| formula | space group | case | method | result |
|---|---|---|---|---|
| Bi2Al2NaRbSb6 | Pmn21 | temperature: 600, bands: hse06, carriers: electrons, doping: 19 | AMSET without the carriers' screening of phonons (r²SCAN's bands fitted to HSE06's, with spin-orbit coupling) | ratio of POP to total scattering rate for electrons in the pristine crystal at T = 600 K 82 %; inverse electron lifetime due to polar phonons in the impurity-free crystal at 600 K 66.8 per ps; electrical conductivity at an electron concentration of 10¹⁹ cm⁻³ and 600 K (AMSET) 80 S/cm; thermoelectric power from AMSET for 10¹⁹ electrons/cm³ at 600 K -369 μV/K |
| InSbTe | Pnma | temperature: 600, bands: hse06, carriers: electrons, doping: 19 | AMSET (r²SCAN's bands fitted to HSE06's, with spin-orbit coupling) | ratio of POP to total scattering rate for electrons in the pristine crystal at T = 600 K 82 %; inverse electron lifetime due to polar phonons in the impurity-free crystal at 600 K 45.3 per ps; electrical conductivity at an electron concentration of 10¹⁹ cm⁻³ and 600 K (AMSET) 170 S/cm; thermoelectric power from AMSET for 10¹⁹ electrons/cm³ at 600 K -371 μV/K |
| lead bismuth selenide Pb7Bi4Se13 | C2/m | - | AMSET without the carriers' screening of phonons (r²SCAN's bands fitted to HSE06's, with spin-orbit coupling) | ratio of POP to total scattering rate for electrons in the pristine crystal at T = 600 K 93 %; AMSET power factor at 600 K and optimal electron doping along the most favourable axis 6.4 μW/(cm K²); electrical conductivity at an electron concentration of 10¹⁹ cm⁻³ and 600 K (AMSET) 103 S/cm; electron mobility at n = 10¹⁹ cm⁻³ and 600 K (AMSET) 64 cm²/(V s) |
| barium palladium sulfide BaPdS2 | Cmcm | - | AMSET without the carriers' screening of phonons (r²SCAN's bands fitted to HSE06's, with spin-orbit coupling) | ratio of POP to total scattering rate for electrons in the pristine crystal at T = 600 K 98 %; thermoelectric power factor (PF) anisotropy ratio, best/worst axis, with electron doping optimised for the best axis (AMSET, T = 600 K) 15.1; AMSET power factor at 600 K and optimal electron doping along the most favourable axis 13.2 μW/(cm K²); electrical conductivity at an electron concentration of 10¹⁹ cm⁻³ and 600 K (AMSET) 13 S/cm; electron mobility at n = 10¹⁹ cm⁻³ and 600 K (AMSET) 8 cm²/(V s) |
| AuAgSiSe3 | Cc | - | AMSET without the carriers' screening of phonons (r²SCAN's bands fitted to HSE06's, with spin-orbit coupling) | ratio of POP to total scattering rate for electrons in the pristine crystal at T = 600 K 82 %; thermoelectric power factor (PF) anisotropy ratio, best/worst axis, with electron doping optimised for the best axis (AMSET, T = 600 K) 2.0; AMSET power factor at 600 K and optimal electron doping along the most favourable axis 15.2 μW/(cm K²); electrical conductivity at an electron concentration of 10¹⁹ cm⁻³ and 600 K (AMSET) 24 S/cm; electron mobility at n = 10¹⁹ cm⁻³ and 600 K (AMSET) 15 cm²/(V s) |
| magnesium cadmium zinc oxide MgCd2ZnO4 | Imma | - | AMSET without the carriers' screening of phonons (r²SCAN's bands fitted to HSE06's, with spin-orbit coupling) | ratio of POP to total scattering rate for electrons in the pristine crystal at T = 600 K 99 %; thermoelectric power factor (PF) anisotropy ratio, best/worst axis, with electron doping optimised for the best axis (AMSET, T = 600 K) 1.0; AMSET power factor at 600 K and optimal electron doping along the most favourable axis 2.2 μW/(cm K²); electrical conductivity at an electron concentration of 10¹⁹ cm⁻³ and 600 K (AMSET) 61 S/cm; electron mobility at n = 10¹⁹ cm⁻³ and 600 K (AMSET) 38 cm²/(V s) |
| MgBa3Te2S3 | P21 | - | AMSET without the carriers' screening of phonons (r²SCAN's bands fitted to HSE06's, with spin-orbit coupling) | ratio of POP to total scattering rate for electrons in the pristine crystal at T = 600 K 87 %; thermoelectric power factor (PF) anisotropy ratio, best/worst axis, with electron doping optimised for the best axis (AMSET, T = 600 K) 1000; AMSET power factor at 600 K and optimal electron doping along the most favourable axis 22.6 μW/(cm K²); electrical conductivity at an electron concentration of 10¹⁹ cm⁻³ and 600 K (AMSET) 8 S/cm; electron mobility at n = 10¹⁹ cm⁻³ and 600 K (AMSET) 5 cm²/(V s) |
| silver arsenide AgAs2 | P21/c | temperature: 600, bands: hse06, carriers: electrons, doping: 19 | AMSET without the carriers' screening of phonons (r²SCAN's bands fitted to HSE06's, with spin-orbit coupling) | ratio of POP to total scattering rate for electrons in the pristine crystal at T = 600 K 61 %; inverse electron lifetime due to polar phonons in the impurity-free crystal at 600 K 17.5 per ps; electrical conductivity at an electron concentration of 10¹⁹ cm⁻³ and 600 K (AMSET) 218 S/cm; thermoelectric power from AMSET for 10¹⁹ electrons/cm³ at 600 K -375 μV/K |
| SnGeTe2 | P63mc | - | AMSET without the carriers' screening of phonons (r²SCAN's bands fitted to HSE06's, with spin-orbit coupling) | ratio of POP to total scattering rate for electrons in the pristine crystal at T = 600 K 77 %; thermoelectric power factor (PF) anisotropy ratio, best/worst axis, with electron doping optimised for the best axis (AMSET, T = 600 K) 5.6; AMSET power factor at 600 K and optimal electron doping along the most favourable axis 61.8 μW/(cm K²); electrical conductivity at an electron concentration of 10¹⁹ cm⁻³ and 600 K (AMSET) 114 S/cm; electron mobility at n = 10¹⁹ cm⁻³ and 600 K (AMSET) 68 cm²/(V s) |
| silver copper gold oxide Ag3Cu8AuO6 | P-1 | - | AMSET without the carriers' screening of phonons (r²SCAN's bands fitted to HSE06's, with spin-orbit coupling) | ratio of POP to total scattering rate for electrons in the pristine crystal at T = 600 K 86 %; thermoelectric power factor (PF) anisotropy ratio, best/worst axis, with electron doping optimised for the best axis (AMSET, T = 600 K) 1.6; AMSET power factor at 600 K and optimal electron doping along the most favourable axis 11.6 μW/(cm K²); electrical conductivity at an electron concentration of 10¹⁹ cm⁻³ and 600 K (AMSET) 16 S/cm; electron mobility at n = 10¹⁹ cm⁻³ and 600 K (AMSET) 10 cm²/(V s) |
| MgAg2SiTe4 | I-4 | temperature: 600, bands: hse06, carriers: electrons, doping: 19 | AMSET without the carriers' screening of phonons (r²SCAN's bands fitted to HSE06's, with spin-orbit coupling) | ratio of POP to total scattering rate for electrons in the pristine crystal at T = 600 K 86 %; inverse electron lifetime due to polar phonons in the impurity-free crystal at 600 K 61.5 per ps; electrical conductivity at an electron concentration of 10¹⁹ cm⁻³ and 600 K (AMSET) 74 S/cm; thermoelectric power from AMSET for 10¹⁹ electrons/cm³ at 600 K -315 μV/K |
| As2Te2Se | R-3m | temperature: 600, bands: hse06, carriers: electrons, doping: 19 | AMSET without the carriers' screening of phonons (r²SCAN's bands fitted to HSE06's, with spin-orbit coupling) | ratio of POP to total scattering rate for electrons in the pristine crystal at T = 600 K 89 %; inverse electron lifetime due to polar phonons in the impurity-free crystal at 600 K 48.5 per ps; thermoelectric power from AMSET for 10¹⁹ electrons/cm³ at 600 K -227 μV/K |
| silver copper aluminum selenide AgCuAl2Se4 | I-42m | - | AMSET without the carriers' screening of phonons (r²SCAN's bands fitted to HSE06's, with spin-orbit coupling) | ratio of POP to total scattering rate for electrons in the pristine crystal at T = 600 K 94 %; thermoelectric power factor (PF) anisotropy ratio, best/worst axis, with electron doping optimised for the best axis (AMSET, T = 600 K) 1.3; AMSET power factor at 600 K and optimal electron doping along the most favourable axis 6.0 μW/(cm K²); electrical conductivity at an electron concentration of 10¹⁹ cm⁻³ and 600 K (AMSET) 175 S/cm; electron mobility at n = 10¹⁹ cm⁻³ and 600 K (AMSET) 109 cm²/(V s) |
| SbAsTe3 | C2/m | temperature: 600, bands: hse06, carriers: electrons, doping: 19 | AMSET without the carriers' screening of phonons (r²SCAN's bands fitted to HSE06's, with spin-orbit coupling) | ratio of POP to total scattering rate for electrons in the pristine crystal at T = 600 K 84 %; inverse electron lifetime due to polar phonons in the impurity-free crystal at 600 K 56.4 per ps; electrical conductivity at an electron concentration of 10¹⁹ cm⁻³ and 600 K (AMSET) 156 S/cm; thermoelectric power from AMSET for 10¹⁹ electrons/cm³ at 600 K -328 μV/K |
| Sb2Te3 | Pnma | temperature: 600, bands: hse06, carriers: electrons, doping: 19 | AMSET without the carriers' screening of phonons (r²SCAN's bands fitted to HSE06's, with spin-orbit coupling) | ratio of POP to total scattering rate for electrons in the pristine crystal at T = 600 K 91 %; inverse electron lifetime due to polar phonons in the impurity-free crystal at 600 K 64.9 per ps; electrical conductivity at an electron concentration of 10¹⁹ cm⁻³ and 600 K (AMSET) 144 S/cm; thermoelectric power from AMSET for 10¹⁹ electrons/cm³ at 600 K -285 μV/K |
| ZnCu2SiSe3S | Cm | - | AMSET without the carriers' screening of phonons (r²SCAN's bands fitted to HSE06's, with spin-orbit coupling) | ratio of POP to total scattering rate for electrons in the pristine crystal at T = 600 K 94 %; thermoelectric power factor (PF) anisotropy ratio, best/worst axis, with electron doping optimised for the best axis (AMSET, T = 600 K) 1.1; AMSET power factor at 600 K and optimal electron doping along the most favourable axis 6.5 μW/(cm K²); electrical conductivity at an electron concentration of 10¹⁹ cm⁻³ and 600 K (AMSET) 186 S/cm; electron mobility at n = 10¹⁹ cm⁻³ and 600 K (AMSET) 116 cm²/(V s) |